With DFT-LDA, we obtain for substitutional cadmium on the zinc site (10-fold site) in ZrCu2Zn10 in P-1 (1 in 20) (remark: doubtful: it includes the strain energy of another functional's geometry) a ΔE_sub of 1.0 eV.

Calculations on substitutional tungsten on the scandium site (site 2 of 2) in Sc6As5Te in C2/m (1 in 18) with PET-OMat-S (machine-learned potential) yield a ΔE_sub of 4.4 eV.

With MACE-MPA-0 (machine-learned potential), we obtain for substitutional gallium on the cobalt site (12-fold site) in Co2Al5 in P63/mmc (1 in 8) a ΔE_sub of 1.8 eV.

Calculations on substitutional lithium on the cadmium site in Mg2CdHgSe4 in P3m1 (1 in 4) with HSE06 hybrid DFT (remark: doubtful: it includes the strain energy of another functional's geometry) yield a ΔE_sub of 0.4 eV.

Calculations on substitutional silicon on the carbon site (site 3 of 3) in Ti5RuAlC3 in R3m (1 in 12) with HSE06 hybrid DFT yield a ΔE_sub of 3.9 eV.

Calculations on substitutional gallium on the tin site in BaIn2Ir4Sn4 in I-42m (1 in 12) with r2SCAN meta-GGA yield a ΔE_sub of 0.3 eV.

Calculations on substitutional selenium on the carbon site in CV2 in P-3m1 (1 in 9) with r2SCAN+SOC yield a ΔE_sub of 3.8 eV.

Calculations on Ag substituting for Pd in Pd6Cu2B in Fm-3m (1 in 24) with MACE-MPA-0 (machine-learned potential) yield a ΔE_sub of 0.5 eV.